Computed values

CHGNet 0.3.0 (machine-learned potential) run on FeGaO4 (I41md) finished: wavenumber of the lowest-lying optical phonon at the Brillouin zone centre (negative if imaginary) = 96.07 cm^-1
r2SCAN run on Sn2GeN (P63/mmc) finished: heat of formation = 0.53 eV/atom
PBEsol run on WCrN2 (R3m), spiral order, spins rotating in 120° steps finished: volume per atom = 9.3 A^3/atom
WC run on Al6IrY (P4/mmm) finished: calculated E_g = 0.00 eV
PBEsol run on Ag3Fe (Pm-3m) (remark: not the ground state) finished: heat of formation = 0.39 eV/atom
PBEsol run on PbKF3 (Pm-3m) finished: optical birefringence (extraordinary minus ordinary) = 0.000
PET-OMat-S (machine-learned potential) run on SnMg2K4Si (Amm2) finished: heat of formation = -0.06 eV/atom
PBEsol run on Sn8PtPd5 (P2/m), applied [001]–[010] shear of +1.2% finished: calculated E_g = 0.00 eV
r2SCAN run on Ni3Pt4Cr (I4/mmm), uniaxial [001] strain of -1.2% finished: magnetization M = 0.81 μB/atom
SevenNet-l3i5 (machine-learned potential) run on InNi2U (Fm-3m), under biaxial strain of +1.2% in the (001) plane finished: wavenumber of the lowest-lying optical phonon at the Brillouin zone centre (negative if imaginary) = -35.73 cm^-1
MACE-MPA-0 (machine-learned potential) run on Hf2Ca3S7 (I4/mmm) finished: wavenumber of the lowest-lying optical phonon at the Brillouin zone centre (negative if imaginary) = -129.4 cm^-1
PBEsol run on AlCoIrMn (P4/nmm), uniaxial [001] strain of +0.8% (remark: doubtful) finished: magnetocrystalline anisotropy energy E_MCA (positive favors an easy axis) = 0.308 meV per atom, MCA energy density (+ easy axis, − easy plane) = 3.946 MJ/m³
SCAN run on Al6PAs5 (R3) (remark: doubtful: it includes the strain energy of another functional's geometry) finished: heat of formation = -0.62 eV/atom
r2SCAN run on MnGe3S2Te2 (R-3m) finished: a = 4.003 Å, c-axis lattice parameter = 38.89 Å, ρ_calc = 5.466 g/cc, average nearest-neighbor distance = 2.795 Å
GAM run on V4FeAl2O (P-3m1) finished: heat of formation = -0.35 eV/atom
GW (G₀W₀@HSE06) run on CO2 (P42/mnm), started as P41212 finished: calculated E_g = 10.99 eV